CCSD(T)//ωB97X-D3(BJ) predicts that the gas-phase ion-pair formation e⁻ + AlMe2(NCO) → AlMe2⁺ + NCO⁻ + e⁻ (remark: not checked against measurements) has a minimum energy thermochemically required for the reaction at 0 K of 8.09 eV.
RPBE + transition-state theory with a kT/h prefactor predicts that an N dangling bond (backed by three Ga) near the interface of SiO2 on the polar faces of GaN (0.8 Å into the GaN from interface 2, the N face, (000-1), of GaN against SiO2, total charge 0, reaction: N• + H2 → N-H + H) (remark: one path at one site in one model; a higher saddle may be missing; not checked against measurements) has a log10(kf/s⁻¹) with zero-point energy correction at 125 °C of 0.9, a log10(kf/s⁻¹) with zero-point energy correction at 400 °C of 6.0, a common logarithm of the zero-point-corrected back-reaction rate in s⁻¹ at 125 °C of -1.1 and a common logarithm of the zero-point-corrected back-reaction rate in s⁻¹ at 400 °C of 4.9.
r2SCAN gives InAs (space group F-43m) doped with 6.6×10²⁰ cm⁻³ Be occupying 3.7% of the In sublattice (neutral dopants in a periodic supercell, undoped r2SCAN+rVV10 lattice parameters) (remark: not checked against measurements) a mean lattice strain Δa/a on cell relaxation of -0.574 %, a dopant-induced linear strain normalized to dopant density of -8.72 Å3 and a computed strain-induced band-gap shift (dopant lattice strain only) of 0.095 eV.
PBEsol ΔSCF on r²SCAN+rVV10 geometries predicts that a surface Ru atom (bonded to 9 Ru, and to F and Mo of the adsorbate; level with the adsorbate-free surface's top heavy atom) beside intact adsorbed MoF6 on Ru(0001) (clean surface) (coverage = 0.99/nm2) (remark: its lab check passed, but had no case like this; at best metastable, as a reacted form is lower) has a Ru 3d5/2 binding energy (referenced to the Fermi level, calibrated to one measured line) of 279.96 eV and a ruthenium 3d5/2 core-electron binding energy shift (ΔCEBE) from the same level in the substrate of -0.04 eV.
CCSD(T)//ωB97X-D3(BJ) predicts that the gas-phase ion-pair formation e⁻ + Sn(O2CH) → Sn⁺ + O2CH⁻ + e⁻ (remark: not checked against measurements) has a minimum energy thermochemically required for the reaction at 0 K of 7.77 eV.
binary-encounter-Bethe (BEB) theory on Hartree-Fock orbitals with an ωB97M-V threshold predicts that gaseous ZrPhCl3 (name: trichloro(phenyl)zirconium) (remark: not checked against measurements; Hartree-Fock's electronic state may differ from DFT's) has a total electron impact ionisation cross-section at 10 eV of 0.182 Å², a total electron impact ionisation cross-section at 12 eV of 0.891 Å², a total electron impact ionisation cross-section at 15 eV of 3.21 Å², a total electron impact ionisation cross-section at 20 eV of 8.88 Å², a total electron impact ionisation cross-section at 30 eV of 16.7 Å² and a total electron impact ionisation cross-section at 50 eV of 23.2 Å².
r²SCAN+rVV10 gives a Mo adatom on Cu(100) (remark: this method missed its lab check on barriers) a hopping barrier along the easiest diffusion direction of 0.429 eV and an exchange diffusion barrier with a surface atom of 0.941 eV.
HSE06 predicts that Mo on Sb's site in rhombohedral Sb2Te3 (space group R-3m) has a Mo–Te nearest-neighbour bond length for charge 0 of 2.83 Å and a distance of the Mo atom from the lattice site, charge 0 of 0.25 Å.
HSE06 on r²SCAN+rVV10 geometries predicts that monoclinic (P21/c) ZrO2 with Gd on 6.25% of the cation sites, Ti on 3.12% of the cation sites and compensating vacancies on 1.56% of the O sites (stress-free, one quasi-random Zr29Gd2TiO63 cell) (remark: not checked against measurements; 4f levels left out) has a computed band gap (counting any defect levels) of 4.39 eV.
HSE06 ΔSCF on r²SCAN+rVV10 geometries predicts that a Si atom (in Cl2HSi; bonded to H and 2 Cl, and to O of the surface) of reacted SiHCl3 (split into Cl2HSi (on O) and Cl (on Ga)) on InGaZnO4 (amorphous, 6.9 surface OH per nm²) (coverage = 0.86/nm2) (remark: not checked against measurements; one small patch, and a learned potential made the glass; the surface is metastable, as it has a lower form; other products may be lower) has a Si 2p3/2 core-level shift relative to Si bonded to H and 3 Cl in gas-phase SiHCl3 of -1.58 eV.
r2SCAN predicts that a Ru substitutional on Ga (Ru(Ga)) in GaP (M_tot = 0 μ_B at q = +1, M_tot = 1 μ_B at q = 0) (remark: such barriers missed their lab check, and real ones can be far lower) has a non-radiative electron-capture barrier by Marcus theory, starting from charge state +1 of 1.41 eV, a hole capture barrier Eb (classical, CCD, initial charge state q = 0) of 0.46 eV and a hole capture barrier from Marcus theory (initial charge state 0) of 0.34 eV.
r²SCAN+rVV10//rev-vdW-DF2 gives HCl adsorbed on Si-terminated NiSi2(111) (remark: the same calculation in rev-vdW-DF2 missed its lab check on binding energies) a harmonic Gibbs free energy of adsorption at 10 Pa and 200 °C of 0.74 eV, a harmonic Gibbs free energy of adsorption at 10 Pa and 300 °C of 0.92 eV and a harmonic Gibbs free energy of adsorption at 10 Pa and 400 °C of 1.11 eV.
HSE06 (relaxed in HSE06) predicts that amorphous indium gallium zinc oxide (In:Ga:Zn = 3:1:1 in atomic ratio) with interstitial oxygen (peroxide site, distances for charge 0: r(In–O_a) = 2.11, 2.11 Å, r(Zn–O_b) = 2.06 Å, r(In–O_b) = 2.15 Å, EC − EF = 0, ref. ½O2) (remark: a learned potential made the glass; not checked against measurements, and a related check on crystals missed; one site in one model) has an E_f (q = 0) of 0.74 eV and an E_f (q = -2) of -0.92 eV.
a mean-field microkinetic model on r²SCAN+rVV10//rev-vdW-DF2 (worse than guessing on published processes) predicts that thermal ALD of RuAl on Al-terminated RuAl(100) from Ru(dmbd)(CO)3, then Al(CH3CH(CH2)CH3)3 (doses: 10 Pa for 2 s then 100 Pa for 10 s, with 5 s purges, dmbd: 2,3-dimethylbutadiene) (remark: this model missed its lab check; growth from the precursor alone may be false; the model has no sink for the precursor's carbon, so any that stays limits growth; the cycles deposit an excess of the co-reactant's metal, with solid Al2O3 favoured; the co-reactant alone keeps depositing its own metal) has a net number of Al atoms deposited per unit area per cycle at 200 °C of 1.1 atoms/nm², a net number of Ru atoms deposited per unit area per cycle at 200 °C of 0.00 atoms/nm², a net number of Al atoms deposited per unit area per cycle at 300 °C of 3300 atoms/nm², a net number of Ru atoms deposited per unit area per cycle at 300 °C of 0.00 atoms/nm², a net number of Al atoms deposited per unit area per cycle at 400 °C of 39000 atoms/nm² and a net number of Ru atoms deposited per unit area per cycle at 400 °C of 0.00 atoms/nm².
BEEF-vdW on rescaled rev-vdW-DF2 geometries predicts that nitrogen incorporated at one Si lattice site 1.9 Å beneath the PtSi(011) surface (Si-terminated) (N relaxes to an off-site position, axes chosen so that b < a < c) (remark: the same calculation in rev-vdW-DF2 missed its lab check on pure metals; metastable, as a structure with a displaced host atom lies lower) has an energy change on replacing one silicon atom with nitrogen drawn from gaseous NH3 less 3/2 H2, the removed atom going to solid silicon of 3.24 eV.
r2SCAN gives V_O near the a-Al2O3/a-SiO2 interface (2.1 Å into the amorphous Al2O3 from interface 1, total charge +1, reaction: H in the O vacancy → the vacancy + H on a nearby anion) (remark: one path at one site in one model; the products have a lower arrangement; not checked against measurements) a back-reaction barrier, Eb,rev of 0.34 eV and an energy of reaction (final minus initial state) of 2.66 eV.